| formula | space group | system | method | WF [eV] | experiment |
|---|---|---|---|---|---|
| tetragonal ScTiN$_{2}$(102) slab | P4/mmm | - | DFT-r2SCAN | 2.99 | - |
| rock-salt ZrC(100) slab | Fm-3m | - | DFT (LDA) | 4.38 | ZrC (Fm-3m): work function 3.8 eV |
| hexagonal Zr$_{27}$AsTe$_{26}$(11-20) slab | P-6m2 | - | DFT-r2SCAN | 3.70 | - |
| orthorhombic Zr$_{3}$Ni$_{4}$Ge$_{4}$(015) slab | Immm | without spin polarization | DFT-r2SCAN | 4.14 | - |
| trigonal Ti$_{6}$CO$_{2}$(11-21) slab | P-31m | - | DFT-r2SCAN | 3.72 | - |
| NiPt4 | I4/m | (121) surface | DFT-r2SCAN | 5.46 | - |
| L12 LaPd$_{3}$(221) slab | Pm-3m | - | DFT-r2SCAN | 3.46 | - |
| TaW | Fd-3m | (110) surface | DFT-r2SCAN | 4.81 | - |
| Cu4AgZn5 | P4/mmm | (111) surface | DFT-r2SCAN | 4.62 | - |
| PrAl2Si2 | P-3m1 | (10-12) surface | DFT-r2SCAN | 4.19 | - |
| orthorhombic Pr$_{2}$SiN$_{3}$(021) slab | Cmce | - | DFT-r2SCAN | 2.40 | - |
| cubic V$_{2}$Ni$_{21}$B$_{6}$(111) slab | Fm-3m | without spin polarization | DFT-r2SCAN | 5.01 | - |